DFT results

* gaseous InO(OH), name: hydroxooxoindium: ωB97X-D3(BJ) harmonic frequency 1 of 6 (lowest to highest) 159 1/cm, harmonic frequency 2 of 6 (lowest to highest) 162 1/cm, harmonic frequency 3 of 6 (lowest to highest) 635 1/cm, harmonic frequency 4 of 6 (lowest to highest) 814 1/cm, harmonic frequency 5 of 6 (lowest to highest) 844 1/cm, harmonic frequency 6 of 6 (lowest to highest) 3889 1/cm
* molybdenite (MoS₂) [P6₃/mmc, no. 194], carbon–vacancy complex (CS–VS), 2H, expt. lattice, q = -2, defect point group C_3v: r2SCAN meta-GGA mean C–Mo distance (defect C to 3 Mo neighbours) 1.967 Å, total magnetic moment (spin contribution) 2 μB
* amorphous In-Ga-Zn oxide (In:Ga:Zn = 2:1:1), Zn atom (bonded to 5 O at 2.01 to 2.13 Å), defect-free, quenched sample 1: HSE06 on r2SCAN geometries (remark: such values missed their lab check; a learned potential made the glass) C_Q (e²qQ/h) of ⁶⁷Zn -12.7 MHz
* Co [P6₃/mmc, no. 194], free-standing 0.98 nm diameter [2-1-10] nanowire, periodic cell containing 18 atoms: RPBE on rescaled PBEsol geometries (remark: not checked against measurements) energy per atom relative to the bulk crystal at 0 K 0.608 eV/atom, effective surface energy γ_eff at 0 K (excess energy per nominal area) 2.21 J/m^2
* W [Pm-3n], interstitial Ru: r2SCAN meta-GGA Bader charge on Ru -1.07 e, magnetic moment on the Ru atom 0.0 μB, trace of the relaxation volume tensor 21.4 Å³, shortest Ru-W interatomic distance 2.32 Å
* MoSi₂ [I4/mmm, no. 139], C11b, uniaxial tension along [100] superimposed on a constant 4 GPa hydrostatic pressure, remaining stresses relaxed, stress and strain zeroed at the hydrostatic state: RPBE tensile stress (true) at 1% extension 3.57 GPa, tensile stress (true) at 2.5% extension 8.64 GPa, tensile stress (true) at 5% extension 16.3 GPa, tensile stress (true) at 7.5% extension 22.9 GPa, tensile stress (true) at 10% extension 28.6 GPa, tensile stress (true) at 12.5% extension 33.2 GPa
* InGaZnO4 [P2/m], Si on Ga's site next to a vacancy of O, with its cations ordered, in its lowest form at each charge: DD-r2SCAN (remark: not checked against measurements) lowest principal value of the elastic dipole tensor for q = +1, EF = E_VBM (positive = expansive) -17.1 eV, elastic dipole tensor, middle principal component, q = +1, EF at VBM, positive if the defect expands the lattice -13.9 eV, elastic dipole tensor, max. principal value (q = +1, EF at VBM, > 0 for expansion) -2.1 eV
* Cu₂Al₃ [P3̄m1, no. 164], structure optimized with r2SCAN: PBEsol + Boltzmann transport with a constant mean free path (remark: not checked against measurements) orbital magnetoresistance with the field perpendicular to the current (three-axis average, field × mean free path = 100 T nm) 1.1 %, orbital magnetoresistance with the field perpendicular to the current (three-axis average, field × mean free path = 1000 T nm) 31 %, orbital Δρ/ρ (B ∥ I, three-axis average, Bℓ = 100 T nm) 0.58 %, orbital Δρ/ρ (B ∥ I, three-axis average, Bℓ = 1000 T nm) 17 %
* Ge-Ge bond cleavage by F⁻ in the germanium cluster model GeHF₂-GeH₃ in water, associative attack at 1 molar etchant, with 3 more water molecules included explicitly: LC-ωPBE-D3(BJ)/SMD//B3LYP-D4 (remark: this method missed its lab check; the change with temperature is unreliable; B3LYP-D4 and ωB97M-V disagree, so the saddle may be misplaced; ωB97M-V's barriers for Ge and SiGe are far above those from measured etch rates) log10 of the per-bond transition state theory rate in s⁻¹ at 80 °C in 1 M etchant -10.6
* In4AsP3 [P-43m], interstitial H, an ordered alloy, in the growth that favours it most, with chemical potentials relative to the elements of -0.71 eV for H: r2SCAN+rVV10 with HSE06 band edges (remark: a lower state may be missing; not checked against measurements) defect formation energy of the +1 charge state for EF at the valence band edge 0.91 eV, defect formation energy of the -1 charge state for EF at the valence band edge 2.98 eV, E_form (EF at midgap) 1.48 eV
* ZrCo2Si2 [I4/mmm], averaged over orientations, single crystal with fully diffuse surfaces: r2SCAN + SOC + a Boltzmann size-effect model (remark: not checked against measurements; its bulk resistivity comes from a calculation that missed its lab check) thin-film resistivity at 295 K and 5 nm thickness 28.3 μΩ·cm, thin-film resistivity at 295 K and 10 nm thickness 21.4 μΩ·cm, thin-film resistivity at 295 K and 20 nm thickness 17.6 μΩ·cm, thin-film resistivity at 295 K and 50 nm thickness 15.4 μΩ·cm
* regular O site near the interface between amorphous InGaZnO₄ and amorphous SiO₂ on top of it, 2.2 Å into the amorphous InGaZnO4 from interface 1, total charge +1, reaction: O-H → H on another O, sought towards the channel's middle: r2SCAN + transition-state theory with a kT/h prefactor (remark: one path at one site in one model; the products have a lower arrangement; not checked against measurements) log10 of the reverse-reaction rate per second with zero-point vibrational energy correction, 125 °C 10.5, log10 of the reverse-reaction rate per second with zero-point vibrational energy correction, 400 °C 11.7
* amorphous SiO2 of low density, one NH3 molecule: transition-state theory on r2SCAN+rVV10 (remark: not checked against measurements; the glass is a bond-switching model; uncertain by an order of magnitude or more; a real film may be far more permeable; in some cells the top is approximate, as no saddle converged, or what the saddle joins is unconfirmed, or a lower path may be missing, or one of the path's saddles is unconfirmed, so the barrier may be too low) median log10 gas permeability over 5 cells (mol·m⁻¹·s⁻¹·Pa⁻¹, dilute limit, 200 °C) -13.6, median log10 gas permeability over 5 cells (mol·m⁻¹·s⁻¹·Pa⁻¹, dilute limit, 400 °C) -13.8, median log10 gas permeability over 5 cells (mol·m⁻¹·s⁻¹·Pa⁻¹, dilute limit, 900 °C) -13.8
* clean (111) surface of copper, reaction HfCp(NMe2)3 → C11H22HfN3* + H* (by C-H scission; HfCp(NMe2)3 = (cyclopentadienyl)tris(dimethylamido)hafnium) at a full inhibitor layer of hexanethiol (bound by HexSH → C6H13S* + ½ H2; 6.1 per nm²), less one molecule per cell,, 1.48 nm² surface unit cell: rev-vdW-DF2//r2SCAN+rVV10 (remark: not checked against measurements; a lower path may exist; a surface atom is drawn up, over an unknown barrier; from a constrained structure, not a true saddle) ETS relative to the separated reactants 3.39 eV, transition-state energy relative to the adsorbed state 3.92 eV, shift of the transition-state energy by the inhibitor, inhibited less uninhibited surface, each at its best site 3.74 eV
* monoclinic HfO2 [P21/c], As on Hf's site, charge 0, spin 1/2, about C1 symmetry, nucleus: O with 3 Hf at 2.09 to 2.20 Å and 1 As at 2.40 Å, 2.4 Å from the atom with the most spin: HSE06 hybrid DFT (remark: this charge is never the stable one) isotropic hyperfine interaction with the oxygen-17 nucleus -27.7 MHz, anisotropic part b of the ¹⁷O hyperfine interaction (A∥ = a_iso + 2b) -9.80 MHz, ¹⁷O quadrupolar coupling constant CQ -1.90 MHz, electric field gradient asymmetry parameter 0.16, N↑ − N↓ in the atom's Voronoi cell 0.063 electrons, s-orbital spin population in the atom's PAW sphere 0.004 electrons
* the transition state of the gas-phase reaction MoO2Br2 + SiH(NH2)3 → MoH(O)2Br + SiBr(NH2)3, singlet path; second reactant: a molecular model of a hydride on nitride; surface modeled: silicon nitride: ωB97X-V (remark: another of the model's groups binds in the highest saddle, which may lie too low) Mo-Br distance (breaking bond) 2.86 Å, MBO(Mo–Br) for the breaking bond 0.44, Si-H distance (breaking bond) 1.72 Å, MBO(Si–H) for the breaking bond 0.42, distance between the Mo and H atoms of the bond being made 1.81 Å, BO_Mayer(Mo–H) of the forming bond 0.50